Compound  Symmetry  Functional  Reflectance (450 nm) [%]  Reflectance (550 nm) [%]  Reflectance (633 nm) [%]  Reflectance (650 nm) [%]
Ca1 Ge3 Mn1  P6<sub>3</sub>/mmc, No. 194  r²SCAN  53  55  55  55
Ti4Fe2O  Fd-3m  r²SCAN  52  51  52  54
Ag1 Au2 Sc3  P-3m1, No. 164  r²SCAN  32  29  46  50
B10 La2 Rh1  Pbam, No. 55  r²SCAN  35  39  42  43
Ba2Cu2Zn3  C2/m  r²SCAN  54  57  60  61
Au1 Hf2 Rh1  C2/m, No. 12  r²SCAN  43  52  56  57
As1 Rh2 Te3 Y6  C2/m, No. 12  r2SCAN+rVV10  41  40  36  37
D03 NdMg<sub>3</sub>  -  r²SCAN  52  59  53  54
Au1 Ni1 Zn1  P2<sub>1</sub>/m, No. 11  r²SCAN  56  61  58  58
Mg3 Nb1 Pd4  P4/mmm, No. 123  r²SCAN  53  62  61  63
Ba2 Pt6 Sn1 Zn1  C2/m, No. 12  r²SCAN  52  52  51  51
Sr2PdBr  P21/m  r2SCAN+rVV10  24  27  37  39
In2 La5 Ru3  I2<sub>1</sub>3, No. 199  r²SCAN  54  55  54  53
Ba1 Cu1 Ge2 Zn1  I-4m2, No. 119  r²SCAN  50  48  47  47
Hf1 Ir1 Mg1 Ru1  F-43m, No. 216  r²SCAN  36  46  56  56
Co1 Cu1 Ge2 La1  I-4m2, No. 119  r²SCAN  45  47  48  49